Computed values

RPBE predicts that pseudomorphic rhenium on hafnium (0001) (remark: the same calculation in r2SCAN+rVV10 missed its lab check on wetting; the slab's magnetism may be an artefact) has a layer 1 addition energy per atom, relative to the equilibrium bulk metal (negative: wets) of 1.14 eV, an energy cost per atom of growing monolayer 2 from strain-free bulk metal of 0.67 eV, an energy cost per atom of growing monolayer 3 from strain-free bulk metal of 0.74 eV, an excess surface energy of the monolayer-covered substrate over the bare substrate, bulk-metal reference of 2.01 J/m², a mean adatom binding energy in the first ML, gas-phase atom reference (positive = bound) of 5.91 eV and an energy per atom to bury the first monolayer beneath the top substrate layer of -0.83 eV.
rev-vdW-DF2 predicts that pseudomorphic Ir on Ag(100) (remark: the same calculation in r2SCAN+rVV10 missed its lab check on wetting) has a layer 1 addition energy per atom, relative to the equilibrium bulk metal (negative: wets) of 2.02 eV, an energy cost per atom of growing monolayer 2 from strain-free bulk metal of -0.35 eV, an energy cost per atom of growing monolayer 3 from strain-free bulk metal of 0.24 eV, an excess surface energy of the monolayer-covered substrate over the bare substrate, bulk-metal reference of 3.84 J/m², a mean adatom binding energy in the first ML, gas-phase atom reference (positive = bound) of 5.69 eV and an energy per atom to bury the first monolayer beneath the top substrate layer of -0.71 eV.
DFT-PBEsol gives pseudomorphic iron on zinc (0001) (remark: the same calculation in r2SCAN+rVV10 missed its lab check on wetting) a layer 1 addition energy per atom, relative to the equilibrium bulk metal (negative: wets) of 1.03 eV, an energy cost per atom of growing monolayer 2 from strain-free bulk metal of 0.04 eV, an energy cost per atom of growing monolayer 3 from strain-free bulk metal of 0.16 eV, an excess surface energy of the monolayer-covered substrate over the bare substrate, bulk-metal reference of 2.83 J/m², a mean adatom binding energy in the first ML, gas-phase atom reference (positive = bound) of 4.63 eV and an energy per atom to bury the first monolayer beneath the top substrate layer of -0.74 eV.
RPBE gives pseudomorphic hafnium on titanium (0001) (remark: the same calculation in r2SCAN+rVV10 missed its lab check on wetting; the slab's magnetism may be an artefact) a layer 1 addition energy per atom, relative to the equilibrium bulk metal (negative: wets) of 0.18 eV, an energy cost per atom of growing monolayer 2 from strain-free bulk metal of 0.26 eV, an energy cost per atom of growing monolayer 3 from strain-free bulk metal of 0.21 eV, an excess surface energy of the monolayer-covered substrate over the bare substrate, bulk-metal reference of 0.38 J/m², a mean adatom binding energy in the first ML, gas-phase atom reference (positive = bound) of 5.71 eV and an energy per atom to bury the first monolayer beneath the top substrate layer of 0.10 eV.
r²SCAN+rVV10 predicts that pseudomorphic niobium on iron (100) (remark: this method missed its lab check on wetting) has a layer 1 addition energy per atom, relative to the equilibrium bulk metal (negative: wets) of 0.14 eV, an energy cost per atom of growing monolayer 2 from strain-free bulk metal of 0.21 eV, an energy cost per atom of growing monolayer 3 from strain-free bulk metal of 0.18 eV, an excess surface energy of the monolayer-covered substrate over the bare substrate, bulk-metal reference of 0.27 J/m², a mean adatom binding energy in the first ML, gas-phase atom reference (positive = bound) of 6.62 eV and an energy per atom to bury the first monolayer beneath the top substrate layer of 0.26 eV.
DFT-PBEsol predicts that pseudomorphic aluminum on palladium (111) (remark: the same calculation in r2SCAN+rVV10 missed its lab check on wetting) has a layer 1 addition energy per atom, relative to the equilibrium bulk metal (negative: wets) of -1.06 eV, an energy cost per atom of growing monolayer 2 from strain-free bulk metal of -0.12 eV, an energy cost per atom of growing monolayer 3 from strain-free bulk metal of 0.08 eV, an excess surface energy of the monolayer-covered substrate over the bare substrate, bulk-metal reference of -2.61 J/m², a mean adatom binding energy in the first ML, gas-phase atom reference (positive = bound) of 4.87 eV and an energy per atom to bury the first monolayer beneath the top substrate layer of -0.84 eV.
rev-vdW-DF2 predicts that pseudomorphic gold on aluminum (110) (remark: the same calculation in r2SCAN+rVV10 missed its lab check on wetting) has a layer 1 addition energy per atom, relative to the equilibrium bulk metal (negative: wets) of -0.70 eV, an energy cost per atom of growing monolayer 2 from strain-free bulk metal of 0.18 eV, an energy cost per atom of growing monolayer 3 from strain-free bulk metal of 0.02 eV, an excess surface energy of the monolayer-covered substrate over the bare substrate, bulk-metal reference of -0.97 J/m², a mean adatom binding energy in the first ML, gas-phase atom reference (positive = bound) of 4.07 eV and an energy per atom to bury the first monolayer beneath the top substrate layer of 0.15 eV.
DFT-PBEsol gives pseudomorphic Al on Mg(0001) (remark: the same calculation in r2SCAN+rVV10 missed its lab check on wetting) a layer 1 addition energy per atom, relative to the equilibrium bulk metal (negative: wets) of 0.42 eV, an energy cost per atom of growing monolayer 2 from strain-free bulk metal of 0.12 eV, an energy cost per atom of growing monolayer 3 from strain-free bulk metal of 0.10 eV, an excess surface energy of the monolayer-covered substrate over the bare substrate, bulk-metal reference of 0.77 J/m², a mean adatom binding energy in the first ML, gas-phase atom reference (positive = bound) of 3.39 eV and an energy per atom to bury the first monolayer beneath the top substrate layer of -0.25 eV.
r²SCAN+rVV10 gives pseudomorphic Pt on monolayer WS2 (remark: this method missed its lab check on wetting) a layer 1 addition energy per atom, relative to the equilibrium bulk metal (negative: wets) of 2.04 eV, an energy cost per atom of growing monolayer 2 from strain-free bulk metal of 0.34 eV, an energy cost per atom of growing monolayer 3 from strain-free bulk metal of 0.20 eV, an excess surface energy of the monolayer-covered substrate over the bare substrate, bulk-metal reference of 3.75 J/m² and a mean adatom binding energy in the first ML, gas-phase atom reference (positive = bound) of 4.07 eV.
rev-vdW-DF2 predicts that pseudomorphic Pt on bare TiC(100) (remark: the same calculation in r2SCAN+rVV10 missed its lab check on wetting) has a layer 1 addition energy per atom, relative to the equilibrium bulk metal (negative: wets) of 0.25 eV, an energy cost per atom of growing monolayer 2 from strain-free bulk metal of -0.01 eV, an energy cost per atom of growing monolayer 3 from strain-free bulk metal of 0.18 eV and an excess surface energy of the monolayer-covered substrate over the bare substrate, bulk-metal reference of 0.42 J/m².
r²SCAN+rVV10 gives a pseudomorphic Ag overlayer on bare θ-TaN(0001)-Ta (remark: this method missed its lab check on wetting; the slab's magnetism may be an artefact) a layer 1 addition energy per atom, relative to the equilibrium bulk metal (negative: wets) of -0.53 eV, an energy cost per atom of growing monolayer 2 from strain-free bulk metal of -0.18 eV, an energy cost per atom of growing monolayer 3 from strain-free bulk metal of -0.01 eV, an excess surface energy of the monolayer-covered substrate over the bare substrate, bulk-metal reference of -1.15 J/m² and a mean adatom binding energy in the first ML, gas-phase atom reference (positive = bound) of 3.70 eV.
DFT-PBEsol predicts that pseudomorphic Ru on Ni(111) (remark: the same calculation in r2SCAN+rVV10 missed its lab check on wetting) has a layer 1 addition energy per atom, relative to the equilibrium bulk metal (negative: wets) of 0.75 eV, an excess surface energy of the monolayer-covered substrate over the bare substrate, bulk-metal reference of 2.30 J/m² and a mean adatom binding energy in the first ML, gas-phase atom reference (positive = bound) of 7.02 eV.